DFT results

## Zn3O(SO4)2 (P21/m)
DFT-r2SCAN results
mass density: 3.89 g/cm3
energy relative to the most stable decomposition products: 6 meV atom⁻¹
cohesive energy Ec: 4.13 eV per atom

## (0 0 1) AsCuTe surface (Pbcn, no. 60)
DFT-r2SCAN results
surface energy γ: 0.33 J/m²